* crystalline WC/a-HfO2, with 4.5 O/nm² at the interface: r2SCAN meta-GGA (remark: a learned potential made the glass) work function of the parted electrode 6.183 eV
* crystalline TiN/a-HfO2, with 4.5 O/nm² at the interface: r2SCAN meta-GGA (remark: a learned potential made the glass) work function of the parted electrode 6.267 eV
* Ti3Pd/a-HfO2: r2SCAN meta-GGA (remark: a learned potential made the glass) work function of the parted electrode 3.657 eV, unrelaxed work of separation 3.844 J/m²
* crystalline NbVN2/a-HfO2: r2SCAN meta-GGA (remark: a learned potential made the glass) work function of the parted electrode 3.109 eV, unrelaxed work of separation 1.944 J/m²
* largely disordered W3La/a-HfO2: r2SCAN meta-GGA (remark: a learned potential made the glass) work function of the parted electrode 2.777 eV, unrelaxed work of separation 3.368 J/m²
* Ru3Nb/a-HfSiO4: r2SCAN meta-GGA (remark: a learned potential made the glass) work function of the parted electrode 4.163 eV, unrelaxed work of separation 1.469 J/m²
* RuTa/a-ZrO2: r2SCAN meta-GGA (remark: a learned potential made the glass) work function of the parted electrode 4.136 eV, unrelaxed work of separation 3.335 J/m²
* largely disordered LuNi/a-Al2O3: r2SCAN meta-GGA (remark: a learned potential made the glass) work function of the parted electrode 3.029 eV, unrelaxed work of separation 4.491 J/m²
* crystalline RhW/a-HfO2, with 2 O/nm² at the interface: r2SCAN meta-GGA (remark: a learned potential made the glass) work function of the parted electrode 5.209 eV, unrelaxed work of separation 2.547 J/m²
* Ba3Sc on amorphous HfO2: r2SCAN meta-GGA (remark: a learned potential made the glass) work function of the parted electrode 2.480 eV
* crystalline MoC/a-HfO2, with 4.5 O/nm² at the interface: r2SCAN meta-GGA (remark: a learned potential made the glass) work function of the parted electrode 5.570 eV
* crystalline Os3Tc/a-Al2O3, with 4.5 O/nm² at the interface: r2SCAN meta-GGA (remark: a learned potential made the glass) work function of the parted electrode 5.654 eV, unrelaxed work of separation 1.386 J/m²